| Formula | Space group | Case | Method | Remark | Surface energy [J/m²] |
|---|---|---|---|---|---|
| Ti₂VC₂(201̄) | C2/m | - | r2SCAN | - | 2.1 |
| CaPd₄Ga₆(112̄0) | P6̄m2 | - | r2SCAN | - | 1.0 |
| Y5Si3N9 | Cmce | (001) surface | r2SCAN | may be polar | 2.1 |
| Ni2In3 | P-3m1 | (11-20) surface, no spin | r2SCAN | - | 1.1 |
| Ba₃InO(211) | Pm3̄m | - | r2SCAN | - | 0.5 |
| Rh₄Ga₁₃(001) | C2/m | - | r2SCAN | - | 0.8 |
| A15 Mo₃Os(100) | - | - | r2SCAN+rVV10 | - | 3.5 |
| CaCu5-type SrCu5 | P6/mmm | (30-31) surface | r2SCAN | - | 1.1 |
| Ta₂MnFe₃(101̄1) | P6₃/mmc | - | r2SCAN | - | 2.9 |
| La₁₇Sn₆WO₃₆(010) | P1 | - | r2SCAN | perhaps lowered by a distortion | 0.7 |
| Ge₂SiS₆(100) | Ibam | - | r2SCAN | - | 0.3 |
| Ni₅Zn₂Si(100) | Cmmm | spin-restricted | r2SCAN | - | 1.9 |